{"formula": "bilayer α-In2Se3 with AcBbA BcCaB stacking (tetrahedral sides facing each other)", "case": "at 4 GPa vertical pressure, sites listed from the bottom up, capitals for anions", "xc": "LDA", "remark": "not checked against measurements; a layer's own planes slip at some shifts, so it may keep its form only by symmetry", "computed band gap [eV]": 0.52}
{"formula": "amorphous InGaZnO4 with a low mass density of 4.75 g cm⁻³", "case": "O atom (neighbours Zn at 1.86 Å (which has 3 O), Zn at 1.93 Å (4 O), In at 2.05 Å (5 O)), sample 1, generated by quenching, no defect introduced", "xc": "LAK ΔSCF on r2SCAN geometries", "remark": "not checked against measurements; a learned potential made the glass", "core-level O 1s binding-energy shift (relative to its element's mean in the defect-free film) [eV]": -0.16}